First-principles data

compound; case; functional; remark; result
the reaction CH3NH* → CH2NH* + H* on Al-terminated Al3Ta(110); -; rev-vdW-DF2; this method missed its lab check; E_TS − E_IS, with the adsorbed reactant as initial state 1.84 eV
Kr + In system (two neutral atoms in free space); lowest electronic state found, the interaction energy over the bare nuclei's repulsion; scalar-relativistic r²SCAN; not checked against measurements; "V(r)/[Z₁Z₂e²/(4πε₀r)] at a separation of 0.7 Å 0.0245; V(r)/[Z₁Z₂e²/(4πε₀r)] at a separation of 0.8 Å 0.0171; V(r)/[Z₁Z₂e²/(4πε₀r)] at a separation of 0.9 Å 0.0119; V(r)/[Z₁Z₂e²/(4πε₀r)] at a separation of 1 Å 0.00832; V(r)/[Z₁Z₂e²/(4πε₀r)] at a separation of 1.1 Å 0.00598; V(r)/[Z₁Z₂e²/(4πε₀r)] at a separation of 1.2 Å 0.00439"
amorphous HfO2 with 6.7 OH per nm²; "reaction C4H10N* + H2O → BuNH2 + OH* at a full inhibitor layer of butylamine (bound by BuNH2 + OH* → C4H10N* + H2O; 4.2 per nm²), 1.19 nm² cell"; HSE06-D3(BJ)//r²SCAN+rVV10; "r2SCAN+rVV10 missed its lab check on layers' densities and losses; a higher saddle may lie on the way; a lower path may exist; an unconfirmed saddle; one patch of a glass that a learned potential made"; "activation barrier from the adsorbed state 1.00 eV; energy of the transition state with respect to the separated reactants 0.21 eV"
CH3 on Ru(10-15); -; rev-vdW-DF2; this method missed its lab check; "E_ads (negative if bound) -2.63 eV; reaction energy of formation from gaseous CH4 and gaseous H2 -0.17 eV"
α-cristobalite SiO2(101) with 4.9 single silanols per nm²; "band of the Si-O stretch of OH bonded to Si (mixed with the bend of CH bonded to two C and Hf; motion of the slab's own bonds; the lower in wavenumber of 2 such; 2 modes per cell) at the reacting site after the step O-H* + HfCp(NMe2)3 → O-Hf(C5H5)(NMe2)2* + HNMe2, 1.6 nm² cell"; PBEsol; "not checked against measurements; the product may have lower forms"; infrared intensity I_⊥ (per cell, field perpendicular to the surface plane) 87 km/mol
reaction C6H6* → cyclo[CCHCHCHCHCH]* + H* on Si-terminated tetragonal WSi2(112); -; r²SCAN+rVV10//rev-vdW-DF2; the same calculation in rev-vdW-DF2 missed its lab check; "E_TS − E_IS, with the adsorbed reactant as initial state 1.44 eV; saddle-point energy with respect to the gaseous reactant 0.33 eV"
gas-phase DEA channel BH2(SiH3) + e⁻ → BH2⁻ + SiH3; -; B2GP-PLYP-D3(BJ)//ωB97X-D3(BJ); "not checked against measurements; a ground state's spin is unsure"; thermodynamic threshold energy at 0 K 3.42 eV
TMSCl adsorbed on the clean W(110) surface; coverage 0.88 per nm², reacted: split into SiC3H9 (on W) and Cl (on W), 1 Si-Cl bond opened; r²SCAN+rVV10; "this method missed its lab check; other products may be lower"; reactive adsorption energy from the gas (negative if exothermic) -2.58 eV